Relaxed structures from a DFT study of these cases:
- an O vacancy with added 2 F near the interface of amorphous HfO2 on amorphous SiO2
- an O vacancy near the interface of amorphous HfO2 on amorphous SiO2

They can include metastable forms and reference structures, such as a clean host or a free molecule. Learned potentials proposed many of the starting structures, and made any amorphous part.

A periodic cell (F2Hf40O149Si35, charge +2), relaxed in HSE06:
226
Lattice="11 0 0 0 11 0 0 0 24.3671" pbc="T T T"
O 6.989 3.669 0.067
Hf 7.998 7.367 0.077
Si 7.946 2.354 0.153
Hf 3.263 10.747 0.238
O 0.751 8.677 0.499
O 1.149 3.266 0.598
O 7.005 1.24 0.942
Hf 4.296 7.574 0.911
O 9.269 2.796 1.039
Hf 10.528 4.628 1.068
O 6.204 8.023 1.226
O 1.563 0.244 1.29
Hf 10.772 10.308 1.262
O 8.687 5.796 1.391
O 8.99 8.692 1.396
Hf 7.228 10.076 1.473
O 3.924 0.873 1.899
O 3.372 9.247 1.903
O 9.028 0.119 1.97
Hf 2.172 2.084 2.08
O 0.607 5.845 2.291
O 4.123 3.358 2.539
O 3.384 6.679 2.501
Hf 5.613 1.945 2.693
O 7.341 2.999 2.947
O 5.789 10.799 2.932
O 0.176 1.51 2.965
O 0.194 9.121 2.958
Hf 9.217 1.875 3.054
Hf 7.838 4.959 3.076
O 9.764 4.127 3.171
Hf 1.625 7.659 3.229
O 7.532 9.194 3.324
Hf 9.313 8.322 3.41
Hf 3.695 10.441 3.503
O 1.587 3.479 3.559
O 5.922 5.516 3.556
Hf 3.95 5.052 3.672
O 2.495 0.961 3.93
Hf 0.333 5.007 4.217
O 8.288 6.671 4.2
O 8.172 0.606 4.365
O 10.909 7.123 4.386
O 2.744 8.734 4.5
O 5.347 1.701 4.648
O 2.159 5.917 4.68
Hf 6.641 10.18 4.844
Hf 1.071 1.888 4.976
O 9.95 2.328 5.118
O 4.645 10.213 5.244
O 7.552 4.443 5.343
O 3.87 3.916 5.383
O 6.144 8.25 5.45
O 9.284 9.06 5.352
Hf 6.575 6.302 5.534
O 4.504 6.326 5.579
O 0.272 0.134 5.706
O 10.152 5.279 5.88
O 1.212 3.819 5.971
Hf 9.189 0.37 6.096
Hf 4.133 8.4 6.144
Hf 9.869 7.293 6.205
Hf 4.458 2.218 6.365
Hf 8.984 3.659 6.425
O 2.452 1.639 6.62
Hf 2.855 5.236 6.641
O 7.285 10.715 6.707
O 8.056 6.739 6.996
O 0.455 3.294 7.053
O 0.478 8.037 7.14
O 8.416 1.879 7.18
Hf 0.851 10.066 7.272
O 2.807 9.668 7.356
O 3.227 7.026 7.522
O 5.934 2.889 7.643
O 4.843 0.619 7.652
O 9.868 10.436 7.808
O 5.11 8.751 7.94
O 3.425 3.673 7.984
O 1.256 5.524 8.005
O 5.816 5.756 8.187
Hf 6.799 1.002 8.278
O 9.014 4.341 8.329
Hf 1.76 2.276 8.466
O 1.11 0.402 8.761
Hf 1.694 7.436 8.83
F 10.742 2.476 8.942
Hf 7.81 6.021 8.912
Hf 4.121 10.244 8.945
Hf 5.135 4.01 9.298
Hf 10.842 4.729 9.287
O 9.806 6.526 9.295
Hf 4.941 7.336 9.385
F 3.332 1.417 9.576
O 0.453 8.959 9.573
O 6.17 10.43 9.569
O 8.428 1.123 9.693
O 3.207 8.476 9.7
O 6.986 7.583 9.814
Hf 10.162 10.871 9.789
O 3.829 5.776 9.98
O 5.945 2.184 10.143
O 6.997 4.548 10.125
O 1.452 3.606 10.259
O 1.062 6.272 10.479
Hf 8.036 2.87 10.678
O 9.123 9.343 10.684
O 9.845 3.801 10.943
Hf 10.42 7.717 10.934
Hf 7.112 9.364 11.014
O 4.04 3.655 11.099
O 10.835 0.93 11.246
O 3.985 10.671 11.216
O 5.156 8.393 11.269
Hf 2.628 5.095 11.523
Hf 4.316 1.724 11.58
Hf 0.321 2.688 11.886
O 8.969 6.694 11.879
Si 4.216 9.369 12.19
O 7.301 10.926 12.174
O 2.41 1.892 12.372
O 7.892 2.437 12.529
O 0.398 7.843 12.593
O 2.916 8.813 12.947
O 1.081 4.401 12.967
O 3.52 5.97 13.04
O 7.273 8.227 12.982
Si 7.056 1.185 13.147
O 5.491 1.623 13.081
Si 8.402 7.062 13.324
O 5.239 9.761 13.41
O 0.349 2.079 13.788
Si 1.815 1.433 13.86
O 1.705 10.855 13.903
O 7.718 5.844 14.114
Si 0.079 7.574 14.149
Si 6.192 8.698 14.169
O 9.671 4.172 14.271
O 9.476 7.785 14.296
Si 2.236 9.414 14.318
Si 0.269 4.541 14.447
Si 4.352 6.078 14.421
O 5.386 7.348 14.455
O 7.533 0.887 14.641
O 5.073 4.634 14.612
O 0.446 6.121 14.685
O 2.834 2 14.942
O 0.999 8.612 14.947
Si 8.412 4.772 15.127
O 7.117 9.382 15.3
O 3.349 9.504 15.464
O 7.236 3.812 15.717
O 0.739 3.88 15.837
O 3.504 6.319 15.79
Si 7.8 10.806 15.79
Si 5.623 3.901 15.962
O 4.991 2.434 16.247
O 9.37 10.875 16.2
Si 3.451 1.976 16.438
O 9.097 5.512 16.38
O 0.413 1.431 16.862
Si 3.444 9.968 17.004
O 3.18 0.544 17.104
Si 0.963 2.955 17.141
O 7.076 0.205 17.162
O 5.077 4.785 17.221
Si 4.201 6.157 17.254
Si 10.107 0.645 17.435
O 2.568 2.975 17.354
O 4.952 9.8 17.431
O 5.301 7.291 17.578
O 2.517 9.047 17.936
Si 8.954 5.722 17.965
O 9.237 1.797 18.199
Si 6.239 10.305 18.184
O 7.623 6.494 18.299
O 3.064 6.418 18.377
O 0.236 3.448 18.507
O 10.214 6.58 18.471
O 10.422 10.56 18.596
O 8.789 4.317 18.722
Si 6.446 7.452 18.7
O 7.005 8.966 18.667
Si 2.63 7.856 19.029
Si 9.745 3.082 19.052
O 5.921 0.201 19.473
O 1.213 7.678 19.714
Si 10.683 7.259 19.846
Si 9.885 10.205 20.082
O 5.923 7.04 20.18
O 3.676 8.337 20.186
O 9.856 8.601 20.229
O 8.409 10.783 20.386
Si 6.98 0.486 20.643
O 9.642 2.841 20.667
O 7.154 2.074 20.767
O 10.483 6.178 21.049
Si 4.708 7.519 21.127
O 10.902 10.895 21.148
Si 8.311 2.828 21.594
O 3.881 6.276 21.749
O 7.769 4.295 21.993
O 6.314 10.941 22.003
O 5.357 8.475 22.291
Si 0.414 0.33 22.596
O 0.974 1.865 22.611
Si 10.656 6.582 22.601
O 1.024 7.509 22.57
O 5.159 4.206 22.668
O 2.558 4.105 22.822
Si 3.844 5.126 22.894
O 8.481 2.025 23.02
Si 6.084 9.732 23.003
O 1.717 10.283 22.953
Si 6.651 4.604 23.127
O 9.41 7.432 23.122
Si 1.928 2.801 23.539
Si 1.576 8.666 23.503
O 10.779 5.338 23.646
O 6.743 6.135 23.554
O 10.411 0.013 23.794
O 7.456 9.345 23.792
O 3.155 8.608 23.875
O 3.034 1.8 24.181
O 3.916 5.892 24.314
O 5.219 10.287 24.282

A periodic cell (F2Hf40O149Si35, charge +2), relaxed in HSE06:
226
Lattice="11 0 0 0 11 0 0 0 24.3671" pbc="T T T"
O 6.986 3.652 0.091
Hf 7.985 7.363 0.086
Si 7.948 2.337 0.16
Hf 3.255 10.74 0.239
O 0.735 8.664 0.52
O 1.133 3.257 0.631
O 7.006 1.221 0.942
Hf 4.286 7.577 0.903
O 9.27 2.777 1.049
Hf 10.516 4.621 1.077
O 6.194 8.036 1.236
O 1.551 0.235 1.313
Hf 10.767 10.293 1.295
O 8.68 5.77 1.38
O 8.975 8.669 1.429
Hf 7.228 10.069 1.491
O 3.919 0.87 1.904
O 3.411 9.265 1.875
O 9.022 0.109 2.009
Hf 2.165 2.069 2.106
O 0.578 5.823 2.332
O 4.097 3.348 2.535
O 3.357 6.681 2.489
Hf 5.608 1.938 2.677
O 7.341 2.975 2.949
O 5.806 10.813 2.942
O 0.168 1.494 3.009
O 0.182 9.097 2.991
Hf 9.218 1.864 3.09
Hf 7.821 4.939 3.052
O 9.748 4.108 3.193
Hf 1.603 7.623 3.262
O 7.536 9.21 3.361
O 5.91 5.507 3.512
Hf 9.303 8.32 3.458
Hf 3.701 10.428 3.502
O 1.571 3.463 3.627
Hf 3.945 5.058 3.644
O 2.489 0.941 3.935
O 8.265 6.651 4.175
Hf 0.301 4.981 4.263
O 8.211 0.608 4.432
O 10.887 7.102 4.44
O 2.783 8.713 4.455
O 5.382 1.716 4.646
O 2.14 5.911 4.681
Hf 6.661 10.199 4.882
Hf 1.082 1.878 5.01
O 9.961 2.346 5.194
O 4.665 10.214 5.237
O 7.502 4.425 5.339
O 3.877 3.933 5.357
O 9.275 9.041 5.42
O 4.511 6.336 5.538
Hf 6.587 6.31 5.509
O 6.184 8.261 5.475
O 0.292 0.154 5.824
O 10.114 5.259 5.924
O 1.172 3.814 6.085
Hf 4.159 8.397 6.127
Hf 9.205 0.395 6.182
Hf 4.507 2.271 6.345
Hf 9.878 7.285 6.272
Hf 8.917 3.662 6.452
O 2.503 1.701 6.566
Hf 2.883 5.255 6.62
O 7.301 10.719 6.766
O 8.038 6.716 6.996
O 0.489 8.085 7.144
O 8.393 1.889 7.242
O 0.455 3.328 7.231
O 2.785 9.533 7.227
Hf 0.878 10.08 7.402
O 4.8 0.66 7.636
O 3.327 6.995 7.571
O 5.934 2.918 7.694
O 1.259 5.618 7.893
O 5.068 8.849 7.93
O 9.953 10.568 7.947
O 3.446 3.736 7.971
O 5.828 5.78 8.213
Hf 6.738 1.007 8.321
O 9.005 4.325 8.37
Hf 1.923 2.234 8.469
O 1.865 0.24 8.791
Hf 1.716 7.461 8.783
F 10.928 1.866 8.944
Hf 7.802 6.068 8.945
Hf 3.91 10.329 8.893
O 9.848 6.586 9.147
Hf 10.897 4.771 9.152
Hf 4.925 7.414 9.336
Hf 5.117 4.071 9.355
F 3.564 1.732 9.647
O 0.456 9.008 9.556
O 6.108 10.503 9.606
O 3.175 8.527 9.692
O 8.387 1.157 9.765
O 6.966 7.662 9.775
Hf 10.022 10.946 9.938
O 3.854 5.822 9.995
O 1.45 3.581 10.118
O 5.987 2.284 10.225
O 6.984 4.638 10.181
O 1.054 6.263 10.371
Hf 8.019 2.951 10.687
O 9.073 9.34 10.706
O 9.923 3.748 10.805
Hf 10.417 7.72 10.857
Hf 7.032 9.408 11.016
O 4.031 3.745 11.231
O 3.985 10.768 11.228
O 5.099 8.442 11.266
O 10.881 0.872 11.396
Hf 2.647 5.205 11.567
Hf 4.353 1.796 11.665
O 8.922 6.656 11.716
Hf 0.401 2.711 11.755
Si 4.185 9.452 12.186
O 7.354 10.941 12.203
O 2.411 1.849 12.417
O 7.954 2.469 12.526
O 0.45 7.661 12.49
O 1.114 4.417 12.82
O 7.261 8.186 12.925
O 2.831 9.012 12.921
O 5.567 1.651 13.135
O 3.506 6.104 13.074
Si 7.133 1.213 13.164
Si 8.386 6.994 13.192
O 5.25 9.758 13.403
O 0.415 2.384 13.833
Si 1.771 1.478 13.907
O 7.705 5.774 13.979
O 1.41 10.928 13.996
Si 0.111 7.395 14.051
O 9.505 7.661 14.143
Si 6.234 8.702 14.141
O 9.636 4.106 14.287
Si 2.089 9.5 14.302
Si 0.276 4.312 14.392
Si 4.348 6.141 14.457
O 5.424 7.374 14.51
O 7.646 0.92 14.648
O 5.021 4.668 14.617
O 0.451 5.943 14.595
O 0.963 8.501 14.844
O 2.839 1.923 14.992
Si 8.393 4.783 15.085
O 7.208 9.393 15.223
O 3.2 9.642 15.444
O 7.208 3.845 15.697
O 3.503 6.381 15.824
Si 7.886 10.798 15.765
O 0.723 3.868 15.895
Si 5.603 3.925 15.953
O 5 2.447 16.239
O 9.451 10.846 16.194
O 9.011 5.611 16.322
Si 3.476 1.972 16.487
O 0.471 1.406 16.895
Si 3.462 9.992 16.991
O 7.151 0.165 17.139
O 3.256 0.566 17.223
Si 0.987 2.945 17.184
O 5.055 4.789 17.223
Si 4.186 6.163 17.287
O 5.013 9.782 17.251
Si 10.157 0.618 17.447
O 2.595 2.991 17.377
O 5.291 7.279 17.642
Si 8.945 5.73 17.924
O 2.591 9.047 17.951
Si 6.247 10.277 18.114
O 9.267 1.766 18.189
O 3.046 6.409 18.41
O 7.627 6.469 18.378
O 10.214 6.569 18.451
O 0.265 3.406 18.562
O 8.815 4.287 18.611
O 10.459 10.537 18.615
Si 6.446 7.434 18.748
O 6.985 8.951 18.669
Si 9.745 3.065 19.037
Si 2.633 7.858 19.05
O 5.899 0.188 19.392
O 1.192 7.712 19.695
Si 10.67 7.254 19.831
Si 9.869 10.189 20.083
O 5.926 7.04 20.232
O 3.664 8.32 20.229
O 9.826 8.584 20.225
O 8.388 10.778 20.332
Si 6.945 0.452 20.586
O 9.582 2.849 20.65
O 7.105 2.038 20.767
O 10.486 6.172 21.04
Si 4.693 7.494 21.166
O 10.849 10.881 21.183
Si 8.259 2.807 21.586
O 3.864 6.241 21.76
O 6.285 10.861 21.929
O 7.713 4.271 21.994
O 5.337 8.424 22.356
Si 0.373 0.32 22.626
O 0.931 1.857 22.643
Si 10.641 6.57 22.598
O 0.998 7.511 22.576
O 5.129 4.179 22.717
O 2.525 4.091 22.84
Si 3.814 5.104 22.918
O 8.459 2.014 23.016
Si 6.074 9.714 23.001
O 1.683 10.279 22.973
O 9.385 7.408 23.118
Si 6.625 4.585 23.155
Si 1.551 8.662 23.517
Si 1.897 2.789 23.563
O 6.724 6.114 23.59
O 10.775 5.332 23.653
O 10.381 0 23.832
O 7.447 9.345 23.799
O 3.132 8.604 23.874
O 3.009 1.792 24.196
O 3.883 5.884 24.328
O 5.204 10.311 24.253

A periodic cell (F2Hf40O149Si35, charge +1, net moment 1 μB), relaxed in HSE06:
226
Lattice="11 0 0 0 11 0 0 0 24.3671" pbc="T T T"
O 6.997 3.688 0.06
Hf 8.012 7.375 0.1
Si 7.96 2.378 0.165
Hf 3.296 10.765 0.242
O 0.748 8.737 0.496
O 1.173 3.292 0.618
O 7.017 1.267 0.942
Hf 4.299 7.593 0.919
O 9.274 2.824 1.054
Hf 10.548 4.645 1.121
O 6.207 8.018 1.202
O 1.617 0.253 1.3
Hf 10.803 10.358 1.334
O 8.691 5.827 1.443
O 8.995 8.702 1.399
Hf 7.248 10.088 1.475
O 3.971 0.893 1.894
O 3.448 9.288 1.893
O 9.013 0.125 1.979
Hf 2.212 2.092 2.096
O 0.627 5.845 2.341
O 4.108 3.38 2.549
O 3.401 6.694 2.511
Hf 5.625 1.967 2.703
O 0.159 1.466 2.903
O 0.187 9.062 2.948
O 7.354 3.006 2.981
O 5.846 10.824 2.957
Hf 9.2 1.884 3.073
Hf 7.865 4.975 3.146
O 9.784 4.147 3.183
Hf 1.624 7.631 3.29
O 7.511 9.126 3.288
Hf 9.304 8.269 3.415
Hf 3.753 10.455 3.511
O 1.538 3.431 3.603
O 5.943 5.473 3.64
Hf 3.973 5.079 3.701
O 2.515 0.958 3.905
Hf 0.327 4.984 4.303
O 8.304 6.638 4.257
O 8.196 0.569 4.375
O 10.906 7.123 4.449
O 2.793 8.752 4.495
O 5.304 1.738 4.636
O 2.154 5.953 4.675
Hf 0.988 1.772 4.946
Hf 6.722 10.089 4.865
O 9.928 2.365 5.07
O 4.724 10.191 5.242
O 9.169 9.027 5.335
O 0.264 10.847 5.315
O 3.831 3.919 5.386
O 7.631 4.432 5.448
O 6.168 8.18 5.49
O 4.478 6.316 5.581
Hf 6.574 6.224 5.676
O 1.267 3.796 5.876
O 10.199 5.305 5.997
Hf 9.228 0.362 6.096
Hf 4.165 8.394 6.144
Hf 9.899 7.356 6.267
Hf 4.426 2.215 6.351
O 2.441 1.511 6.585
Hf 9.069 3.659 6.572
Hf 2.827 5.26 6.65
O 7.337 10.681 6.725
F 0.06 1.41 6.965
O 8.092 6.771 7.038
O 8.366 1.879 7.131
O 0.506 8.235 7.117
Hf 0.925 10.299 7.117
O 2.796 9.64 7.38
O 4.847 0.608 7.611
O 5.887 2.897 7.63
O 3.31 7.037 7.571
O 9.935 10.336 7.763
O 0.12 3.418 7.93
O 1.248 5.719 7.933
O 5.12 8.804 7.935
O 3.359 3.668 7.958
O 5.85 5.777 8.072
Hf 6.794 1.003 8.241
Hf 1.697 2.305 8.368
O 8.842 4.296 8.493
Hf 1.683 7.583 8.743
O 1.122 0.422 8.863
Hf 7.794 6.051 8.935
Hf 4.104 10.286 8.943
O 9.793 6.603 9.233
Hf 5.124 4.011 9.283
Hf 10.875 4.811 9.293
Hf 4.912 7.357 9.341
F 3.355 1.44 9.544
O 8.452 1.151 9.609
O 6.152 10.464 9.576
O 3.217 8.511 9.713
O 0.448 8.983 9.707
Hf 10.203 10.763 9.746
O 6.938 7.608 9.807
O 3.879 5.754 9.966
O 5.943 2.202 10.111
O 1.414 3.578 10.241
O 6.895 4.609 10.168
O 1.101 6.311 10.433
Hf 8.049 2.921 10.557
O 9.095 9.3 10.686
O 9.881 3.776 10.87
Hf 10.426 7.691 10.936
Hf 7.088 9.371 10.994
O 10.762 0.992 11.132
O 4.004 3.647 11.078
O 3.962 10.679 11.213
O 5.141 8.393 11.267
Hf 4.319 1.728 11.54
Hf 2.621 5.107 11.476
Hf 0.316 2.676 11.864
O 8.955 6.653 11.875
Si 4.196 9.371 12.17
O 7.316 10.922 12.158
O 2.402 1.876 12.348
O 7.933 2.443 12.419
O 0.41 7.784 12.601
O 2.906 8.81 12.947
O 5.524 1.654 13.029
O 1.054 4.408 12.961
O 3.503 5.962 13.016
O 7.27 8.229 12.969
Si 7.093 1.219 13.078
Si 8.391 7.057 13.31
O 5.221 9.775 13.391
Si 1.823 1.445 13.841
O 0.337 2.036 13.764
O 1.778 10.868 13.966
O 7.704 5.859 14.13
Si 6.179 8.709 14.137
Si 0.075 7.564 14.153
O 9.657 4.185 14.275
O 9.47 7.782 14.28
Si 2.254 9.398 14.331
Si 0.258 4.549 14.438
Si 4.344 6.082 14.389
O 5.373 7.355 14.417
O 7.573 0.925 14.583
O 5.072 4.644 14.597
O 0.44 6.122 14.725
O 2.823 2.085 14.906
O 0.984 8.626 14.937
Si 8.403 4.785 15.133
O 7.086 9.413 15.271
O 3.366 9.422 15.49
O 7.229 3.819 15.719
O 0.72 3.862 15.821
O 3.506 6.327 15.766
Si 7.755 10.847 15.751
Si 5.616 3.915 15.949
O 4.974 2.453 16.239
O 9.303 10.871 16.247
Si 3.431 1.998 16.4
O 9.084 5.52 16.394
O 0.373 1.426 16.86
O 3.15 0.542 17.004
Si 3.405 9.964 17.007
O 6.95 0.267 17.075
Si 0.937 2.945 17.128
O 5.075 4.802 17.209
Si 4.226 6.192 17.221
O 2.542 2.958 17.353
Si 10.077 0.642 17.455
O 5.356 7.31 17.499
O 4.871 9.804 17.56
O 2.444 9.079 17.946
Si 8.955 5.726 17.98
O 9.207 1.793 18.223
Si 6.218 10.351 18.163
O 7.65 6.532 18.334
O 3.111 6.476 18.359
O 0.212 3.449 18.491
O 10.229 6.556 18.498
O 7.037 9.02 18.581
O 10.432 10.575 18.62
O 8.766 4.316 18.724
Si 6.465 7.508 18.654
Si 2.624 7.885 19.031
Si 9.728 3.086 19.057
O 5.959 0.24 19.467
O 1.227 7.638 19.729
Si 10.693 7.244 19.873
O 5.91 7.126 20.128
Si 9.903 10.209 20.109
O 3.656 8.383 20.192
O 9.884 8.602 20.238
O 8.421 10.772 20.4
Si 7.005 0.498 20.651
O 9.658 2.86 20.673
O 7.184 2.084 20.776
O 10.494 6.177 21.084
Si 4.706 7.56 21.111
O 10.896 10.91 21.187
Si 8.331 2.846 21.609
O 3.904 6.294 21.721
O 7.78 4.312 21.988
O 6.325 10.952 21.998
O 5.363 8.499 22.279
Si 0.424 0.358 22.633
O 0.985 1.895 22.625
Si 10.666 6.603 22.636
O 1.03 7.537 22.585
O 5.17 4.23 22.657
O 2.569 4.127 22.817
Si 3.854 5.152 22.88
O 8.505 2.048 23.031
Si 6.105 9.743 23.004
O 1.735 10.315 22.951
Si 6.662 4.625 23.125
O 9.412 7.454 23.127
O 6.762 6.153 23.544
Si 1.58 8.705 23.513
Si 1.943 2.829 23.556
O 10.79 5.373 23.694
O 10.442 0.057 23.848
O 7.474 9.351 23.784
O 3.161 8.634 23.878
O 3.055 1.827 24.185
O 3.919 5.921 24.294
O 5.249 10.308 24.278

A periodic cell (F2Hf40O149Si35), relaxed in HSE06:
226
Lattice="11 0 0 0 11 0 0 0 24.3671" pbc="T T T"
O 7.02 3.662 0.072
Si 8.001 2.367 0.189
Hf 8.036 7.333 0.176
Hf 3.305 10.751 0.227
O 0.782 8.734 0.544
O 1.191 3.262 0.565
O 7.038 1.246 0.927
Hf 4.328 7.601 0.892
O 9.3 2.8 1.097
Hf 10.595 4.615 1.176
O 6.24 8.007 1.225
O 1.627 0.269 1.282
O 9.034 8.705 1.417
Hf 10.819 10.373 1.373
O 8.725 5.821 1.537
Hf 7.276 10.07 1.486
O 3.997 0.888 1.86
O 3.458 9.288 1.865
O 9.021 0.131 2.003
Hf 2.249 2.106 2.056
O 0.663 5.853 2.316
O 4.177 3.385 2.506
O 3.454 6.701 2.471
Hf 5.662 1.954 2.672
O 5.858 10.79 2.921
O 0.156 1.41 2.965
O 7.382 3.006 2.999
O 0.217 9.098 2.995
Hf 9.229 1.869 3.138
Hf 1.646 7.604 3.247
O 9.836 4.103 3.257
Hf 7.924 4.958 3.273
O 7.546 9.117 3.31
O 1.53 3.455 3.406
Hf 9.347 8.278 3.444
Hf 3.751 10.456 3.496
Hf 4.049 5.089 3.668
O 6.01 5.502 3.653
O 2.545 0.99 3.891
O 8.206 0.585 4.405
Hf 0.405 4.963 4.363
O 8.37 6.662 4.376
O 10.938 7.078 4.424
O 2.804 8.739 4.457
O 5.343 1.675 4.592
O 2.218 5.961 4.604
Hf 6.699 10.097 4.849
Hf 1.099 1.945 4.94
O 9.957 2.327 5.247
O 4.711 10.172 5.216
O 3.916 3.893 5.305
O 9.285 9.071 5.336
O 7.668 4.427 5.492
O 6.181 8.181 5.519
O 4.519 6.29 5.581
O 0.26 0.165 5.671
O 1.319 3.829 5.838
Hf 6.59 6.225 5.765
O 10.196 5.27 6.059
Hf 4.157 8.37 6.141
Hf 9.182 0.372 6.171
Hf 9.87 7.291 6.238
Hf 4.463 2.194 6.309
O 2.432 1.609 6.551
Hf 2.819 5.162 6.57
Hf 9.087 3.614 6.679
O 7.284 10.7 6.683
O 8.102 6.821 7.1
O 0.517 8.068 7.08
Hf 0.86 10.123 7.217
O 2.788 9.652 7.296
O 8.464 1.816 7.408
O 5.913 2.91 7.523
O 3.222 7.005 7.466
O 4.801 0.597 7.582
O 9.924 10.325 7.792
O 3.459 3.668 7.926
O 10.952 3.131 7.973
O 1.305 5.495 7.989
O 5.076 8.806 7.965
O 5.936 5.822 8.083
Hf 6.706 0.919 8.307
Hf 1.739 2.398 8.312
O 8.827 4.348 8.585
O 1.008 0.556 8.668
Hf 1.683 7.413 8.728
Hf 3.932 10.271 8.938
Hf 7.874 6.198 9.037
Hf 5.285 4.034 9.198
O 9.911 6.628 9.193
Hf 10.843 4.741 9.268
Hf 4.952 7.402 9.415
F 3.319 1.357 9.528
O 8.102 10.894 9.453
O 0.506 8.962 9.552
O 3.182 8.435 9.669
O 7.007 7.823 9.751
O 5.727 10.68 9.765
Hf 10.127 10.831 9.774
O 6.409 2.337 9.92
O 3.937 5.732 9.953
O 1.393 3.455 10.206
O 6.907 4.842 10.274
O 1.172 6.215 10.435
O 9.634 1.741 10.492
Hf 8.135 3.185 10.726
Hf 7.23 9.66 10.815
O 4.073 3.497 10.885
Hf 10.52 7.734 10.926
O 9.962 4.124 11.038
O 9.331 9.367 10.974
F 0.542 0.473 11.233
O 5.135 8.427 11.251
O 3.664 10.599 11.298
Hf 2.653 4.984 11.365
Hf 4.144 1.603 11.549
Hf 0.178 2.531 11.709
O 8.973 6.706 11.768
O 7.346 0.07 12.17
Si 4.167 9.332 12.186
O 2.385 1.909 12.394
O 7.782 2.653 12.55
O 0.521 7.736 12.577
O 0.963 4.202 12.902
O 3.456 5.881 12.92
O 7.322 8.316 12.889
O 5.42 1.658 12.969
Si 7.011 1.331 13.094
O 2.986 8.668 13.071
Si 8.407 7.117 13.205
O 5.214 9.832 13.355
O 0.179 1.811 13.585
Si 1.702 1.356 13.804
O 1.803 10.779 13.918
O 7.702 5.921 14.036
Si 6.194 8.735 14.021
Si 0.12 7.507 14.108
O 9.576 4.178 14.249
O 5.368 7.369 14.24
O 9.521 7.764 14.196
Si 0.189 4.479 14.344
Si 4.319 6.116 14.265
Si 2.281 9.331 14.381
O 5.037 4.68 14.514
O 7.447 0.994 14.609
O 0.452 6.038 14.639
O 2.621 2.016 14.933
O 1.007 8.541 14.962
Si 8.343 4.844 15.074
O 7.04 9.416 15.222
O 3.34 9.447 15.591
O 0.606 3.759 15.732
O 7.162 3.888 15.673
O 3.512 6.415 15.658
Si 7.619 10.869 15.733
Si 5.546 3.961 15.875
O 4.869 2.508 16.131
O 9.149 10.877 16.285
Si 3.348 2.02 16.371
O 9.002 5.584 16.354
O 0.287 1.374 16.855
O 6.719 0.266 17.006
O 3.191 0.586 17.064
Si 0.845 2.909 17.072
O 4.99 4.836 17.136
Si 4.241 6.282 17.109
Si 3.335 9.998 17.103
O 2.446 2.971 17.321
O 5.464 7.313 17.331
Si 9.987 0.61 17.467
O 4.732 9.735 17.802
Si 8.92 5.716 17.952
O 2.294 9.173 18.022
Si 6.136 10.357 18.184
O 9.129 1.752 18.256
O 3.168 6.626 18.265
O 0.124 3.437 18.427
O 7.682 6.572 18.412
O 10.231 6.463 18.508
O 7.043 9.058 18.512
O 8.68 4.283 18.643
Si 6.465 7.546 18.578
O 10.378 10.537 18.615
Si 9.656 3.079 19.028
Si 2.579 7.936 19.041
O 5.98 0.261 19.489
O 1.22 7.523 19.731
Si 10.677 7.17 19.882
O 5.814 7.19 20.015
Si 9.892 10.157 20.114
O 3.567 8.417 20.247
O 9.889 8.549 20.221
O 8.415 10.719 20.434
Si 7.02 0.478 20.683
O 9.64 2.9 20.651
O 7.206 2.061 20.823
O 10.471 6.136 21.119
Si 4.67 7.572 21.082
O 10.887 10.862 21.189
Si 8.347 2.855 21.632
O 3.921 6.266 21.675
O 7.776 4.314 22.003
O 6.329 10.922 22.019
O 5.385 8.462 22.257
Si 0.417 0.325 22.635
O 0.986 1.861 22.59
O 1.004 7.514 22.619
O 5.182 4.223 22.673
Si 10.645 6.572 22.672
O 2.58 4.107 22.775
Si 3.858 5.144 22.858
O 8.565 2.066 23.049
Si 6.125 9.695 23.011
O 1.722 10.285 22.951
Si 6.669 4.613 23.157
O 9.393 7.428 23.153
Si 1.955 2.8 23.51
Si 1.575 8.683 23.536
O 6.77 6.133 23.6
O 10.769 5.346 23.732
O 7.49 9.312 23.795
O 10.445 0.035 23.861
O 3.165 8.617 23.853
O 3.079 1.801 24.12
O 3.908 5.934 24.256
O 5.25 10.249 24.273
